monoclinic NpPb2TeO8 in P21/c, no. 14 by r2SCAN => V_zz at the Pb nucleus -22.5 ×10²¹ V/m², η_Q(Pb) 0.99, V_zz at the Te nucleus -9.93 ×10²¹ V/m², η_Q(Te) 0.34
hexagonal Zn15Rh in P-6m2, no. 187 by r2SCAN => Im ε_inter at ħω = 3 eV 21, Im ε_inter at ħω = 5 eV 3.8
TlHSeO3 in P-1 by HSE06 => calculated smallest valence-to-conduction band separation at the same k-point 4.53 eV, calculated SOC-corrected band gap 4.02 eV, calculated SOC-corrected minimum direct gap 4.36 eV
tetragonal InAgZr2 in I4/mmm, no. 139 by r2SCAN => Im ε_inter at ħω = 0.5 eV 37, Im ε_inter at ħω = 0.75 eV 35, Im ε_inter at ħω = 1 eV 26, Im ε_inter at ħω = 1.25 eV 18, Im ε_inter at ħω = 1.5 eV 16, Im ε_inter at ħω = 2 eV 14
orthorhombic CdAgRbS2 in Cmme, no. 67 by r2SCAN+rVV10 => volume 26.1 A^3/atom
monoclinic Na2K3RbBr6 in C2/m, no. 12 by r2SCAN+rVV10 => average Bader volume of Rb 27.0 Å3, average Bader volume of K 21.8 Å3, average Bader volume of Na 10.5 Å3, average Bader volume of Br 46.6 Å3
tetragonal InAgGeS4 in I-4, no. 82 by r2SCAN => shear modulus 18.8 GPa, Young's modulus (Y) 47.8 GPa, Poisson ratio 0.27, density 4.28 g/cm^3, inverse volume compressibility 35.1 GPa, universal anisotropic index 0.92
monoclinic Sc6C2NS2 in C2/m, no. 12 by r2SCAN => V_zz at the S nucleus 0.49 ×10²¹ V/m², η_Q(S) 0.28, magnitude of the S quadrupole coupling constant 0.816 MHz, max. NQR freq. (S) 0.413 MHz
cubic Cu4NiSc in F-43m, no. 216 by r2SCAN (remark: metallic, and in good metals electrons carry most of the heat) => B/G 2.77, longitudinal wave speed c_L 5.29 km/s, transverse elastic wave velocity v_t 2.61 km/s, average sound velocity 2.93 km/s, θ_Debye 372 K, glass limit of κ_lat 1.1 W m⁻¹ K⁻¹
C12H8N2O4S in C2/c by r2SCAN+rVV10 => effective mass of electrons in the [101] direction 1.3 m_e, m_e* (25° from [100]) 14 m_e, effective electron mass in the b direction 34 m_e
tetragonal In4AgZr5 in P4/mmm, no. 123 by r2SCAN => density of states at the Fermi level 0.57 per eV per atom
tetragonal Co5MoTi4 in P4/mmm, no. 123 by r2SCAN => average Bader volume of Ti 9.9 Å3, average Bader volume of Mo 15.2 Å3, average Bader volume of Co 15.8 Å3
monoclinic Pt2Ni2Co3 in C2/m, no. 12 by r2SCAN => average Bader volume of Co 10.2 Å3, average Bader volume of Ni 10.5 Å3, average Bader volume of Pt 16.8 Å3
trigonal RhMgTeO6 in P-31c, no. 163 by r2SCAN => V_zz at the Mg nucleus -0.06 ×10²¹ V/m², η_Q(Mg) 0.03, magnitude of the Mg quadrupole coupling constant 0.311 MHz, max. NQR freq. (Mg) 0.093 MHz, V_zz at the Rh nucleus 8.16 ×10²¹ V/m², η_Q(Rh) 0.00
triclinic NbMnMg2O6 in P1, no. 1 by r2SCAN+U => shear modulus 87.3 GPa, Young's modulus (Y) 223 GPa, Poisson ratio 0.28, density 4.58 g/cm^3, inverse volume compressibility 163 GPa, universal anisotropic index 0.22
Mn4Co8Ge3Si in R-3m by r2SCAN => ρ × λ (worst axis) 16.5 ×10⁻¹⁶ Ω m², spin polarization of the current 99 %
monoclinic Nb2Sn2O7 in C2/m, no. 12 by r2SCAN => 2p orbital population per O atom (occupied states) 4.8, centre of gravity of the occupied O 2p states with respect to the top of the valence band -4.21 eV
HfAgAu2 in Fm-3m, 197Au Mössbauer spectrum by r2SCAN => Au quadrupole splitting 0.00 mm/s
monoclinic CaBa3Te4 in P2/c, no. 13 by r2SCAN with spin–orbit coupling => hole-band spin splitting 0.00 meV, VB spin-splitting coefficient α 0.00 eV Å, energy separation of the spin-split conduction bands 0.00 meV, coefficient α of the linear-in-k spin splitting in the conduction band 0.00 eV Å
monoclinic In(NO3)3·5H2O in C2/c, no. 15 by r2SCAN with spin–orbit coupling => r2SCAN E_g w/ SOC 4.24 eV
monoclinic Pd3Y2Ge2 in C2/m, no. 12 by r2SCAN => Im ε_inter at ħω = 3 eV 13, Im ε_inter at ħω = 5 eV 7.3
hexagonal Rh6YGe3Si in P-6m2, no. 187 by r2SCAN => formation energy -0.87 eV per atom
tetragonal Cs2BrF in P4/nmm, no. 129 by r2SCAN+rVV10 shifted to the HSE06 gap => RI (long-wavelength limit) 1.60, electronic contribution to the dielectric constant 2.55, n at 589 nm 1.62, birefringence in the long-wavelength limit 0.005, refractive-index anisotropy at 589 nm 0.006, Abbe number V_d 42
ZnV2O4 in P1 by r2SCAN+U => energy above hull (E_hull) 49 meV/atom, density 5.13 g/cm^3; vs expt.: ZnV2O4 (spinel, Fd-3m): density 5.17 g/cm³ (X-ray density)
orthorhombic PuCdO4 in Cmmm, no. 65 by r2SCAN shifted to the HSE06 gap => real part of the refractive index for E ∥ a at 589 nm 2.46, b-axis refractive index at 589 nm 2.10, refractive index n in the crystallographic c direction at λ = 589 nm 4.10
triclinic C32H26N2O12 in P-1, no. 2 by r2SCAN+rVV10 => hole effective mass m_h* at 8° from [100] 22 m_e
monoclinic IrRhCe2 in P21/m, no. 11 by r2SCAN => reflectance dip wavelength 720 nm, dip reflectivity R_dip 53 %
La2GeI2 in R-3m by r2SCAN+rVV10 => B/G 1.73, longitudinal wave speed c_L 2.84 km/s, transverse elastic wave velocity v_t 1.62 km/s, average sound velocity 1.80 km/s, θ_Debye 160 K, glass limit of κ_lat 0.30 W m⁻¹ K⁻¹
monoclinic HgLi2GeF8 in C2/m, no. 12 by r2SCAN => energy above hull (E_hull) 49 meV/atom, cohesive energy E_c 3.79 eV per atom, density 5.09 g/cm^3, energy of formation including the spin-orbit interaction -2.577 eV per atom
LaPd12 in I4/mmm by r2SCAN => real part of the dielectric function at 633 nm -6.2, optical dielectric constant (imaginary part, 633 nm) 20
monoclinic Mo2P4O15 in P21, no. 4 by HSE06 => calculated energy gap 3.30 eV
triclinic InCo4BaO7 in P1, no. 1 by HSE06 => calculated energy gap 1.76 eV